Calculated properties

Within HSE06, the (001) Nb2Ni7 surface (space group C2/m) (slab thickness = 11.7 Å) is found to have a work function of 5.0 eV.
Na2LaSbTe3S (space group Pm) was studied in HSE06, where its volume equals 31 Å³ per atom.
Within SCAN+rVV10, a (101) film of Ti3Mo2Zn (about 9 Å thick ({310} on the underlying cubic axes)) is found to have a work function of 3.5 eV.
Within PET-MAD-S 1.6 (machine-learned potential), In2Te (space group Cmcm) is found to have a volume of 31 Å³ per atom.
Within MS1, the (010) surface of Sc2Te3 (space group C2/m) (18.2 Å film) is found to have a computed band gap of 0.6 eV.
A Sn_Sb center in Sc4C2SbP (space group P-6m2) (substitution level 1/4) was studied in HSE06 (remark: doubtful: it includes the strain energy of another functional's geometry), where its substitution energy equals 0.2 eV.
the (11-20) La2RhPtP2 surface (space group P-6m2) (slab thickness = 6.2 Å) was studied in GAM, where its density of states within about 0.2 eV of the Fermi level equals 0.746 states/eV per atom.
A neutral V_C center (site 2 of 6) in Ta3NbTi2C6 (space group P3m1) (supercell size: 48 atoms) was studied in HSE06, where its density of states within about 0.4 eV of the Fermi level equals 0.256 states/eV per atom.